First-principles data

According to ωB97M-V//ωB97X-D3(BJ), gaseous AlH2Ph (name: dihydrido(phenyl)aluminium) has a C 2p contribution to the hole orbital after ionisation without geometry relaxation of 98 % and a r$_{rms}$ of the orbital vacated on vertical ionisation of 1.8 Å. At the ωB97M-V//ωB97X-D3(BJ) level, gaseous Co(MeCp)H (name: hydrido(methylcyclopentadienyl)cobalt) (remark: spin-contaminated) shows a C 2p contribution to the hole orbital after ionisation without geometry relaxation of 76 %, a Co 3d contribution to the hole orbital after ionisation without geometry relaxation of 9 %, a Co 4s contribution to the hole orbital after ionisation without geometry relaxation of 7 %, a H 1s contribution to the hole orbital after ionisation without geometry relaxation of 6 % and a r$_{rms}$ of the orbital vacated on vertical ionisation of 2.0 Å. According to ωB97M-V//ωB97X-D3(BJ), gaseous YMe3 (name: trimethylyttrium) has a C 2p contribution to the hole orbital after ionisation without geometry relaxation of 76 %, an Y 4d contribution to the hole orbital after ionisation without geometry relaxation of 10 %, a C 2s contribution to the hole orbital after ionisation without geometry relaxation of 6 %, a proportion of the orbital vacated on vertical ionisation lying outside the occupied shells of the free atoms of 4 % and a r$_{rms}$ of the orbital vacated on vertical ionisation of 2.1 Å. At the ωB97M-V//ωB97X-D3(BJ) level, gaseous InMe3(C2H4) (name: (ethylene)trimethylindium) shows a C 2p contribution to the hole orbital after ionisation without geometry relaxation of 76 %, an In 5p contribution to the hole orbital after ionisation without geometry relaxation of 11 %, a H 1s contribution to the hole orbital after ionisation without geometry relaxation of 5 %, a C 2s contribution to the hole orbital after ionisation without geometry relaxation of 4 % and a r$_{rms}$ of the orbital vacated on vertical ionisation of 2.0 Å. According to ωB97M-V//ωB97X-D3(BJ), gaseous furan has a C 2p contribution to the hole orbital after ionisation without geometry relaxation of 99 % and a r$_{rms}$ of the orbital vacated on vertical ionisation of 1.6 Å. At the ωB97M-V//ωB97X-D3(BJ) level, gaseous InMe2(OPh) (name: dimethyl(phenoxo)indium) shows a C 2p contribution to the hole orbital after ionisation without geometry relaxation of 73 %, an O 2p contribution to the hole orbital after ionisation without geometry relaxation of 23 % and a r$_{rms}$ of the orbital vacated on vertical ionisation of 2.0 Å. At the ωB97M-V//ωB97X-D3(BJ) level, gaseous Co(acac)2 (name: bis(acetylacetonato)cobalt) (remark: spin-contaminated) shows a C 2p contribution to the hole orbital after ionisation without geometry relaxation of 52 %, an O 2p contribution to the hole orbital after ionisation without geometry relaxation of 39 %, a Co 3d contribution to the hole orbital after ionisation without geometry relaxation of 5 % and a r$_{rms}$ of the orbital vacated on vertical ionisation of 2.0 Å. According to ωB97M-V//ωB97X-D3(BJ), gaseous CH2FCHF (name: 1,2-difluoroethyl radical) has a C 2p contribution to the hole orbital after ionisation without geometry relaxation of 72 %, a F 2p contribution to the hole orbital after ionisation without geometry relaxation of 20 % and a r$_{rms}$ of the orbital vacated on vertical ionisation of 1.3 Å. According to ωB97M-V//ωB97X-D3(BJ), gaseous CH2I (name: iodomethyl radical) has a C 2p contribution to the hole orbital after ionisation without geometry relaxation of 68 %, an I 5p contribution to the hole orbital after ionisation without geometry relaxation of 30 % and a r$_{rms}$ of the orbital vacated on vertical ionisation of 1.6 Å. At the ωB97M-V//ωB97X-D3(BJ) level, gaseous GeF4(py) (name: tetrafluoro(pyridine)germanium) shows a C 2p contribution to the hole orbital after ionisation without geometry relaxation of 97 % and a r$_{rms}$ of the orbital vacated on vertical ionisation of 1.7 Å. According to ωB97M-V//ωB97X-D3(BJ), gaseous SiPhCl3 (name: trichloro(phenyl)silane) has a C 2p contribution to the hole orbital after ionisation without geometry relaxation of 97 % and a r$_{rms}$ of the orbital vacated on vertical ionisation of 1.8 Å. At the ωB97M-V//ωB97X-D3(BJ) level, gaseous Mg(vinyl)2 (name: divinylmagnesium) shows a C 2p contribution to the hole orbital after ionisation without geometry relaxation of 71 %, a H 1s contribution to the hole orbital after ionisation without geometry relaxation of 14 %, a C 2s contribution to the hole orbital after ionisation without geometry relaxation of 10 %, a proportion of the orbital vacated on vertical ionisation lying outside the occupied shells of the free atoms of 5 % and a r$_{rms}$ of the orbital vacated on vertical ionisation of 2.4 Å.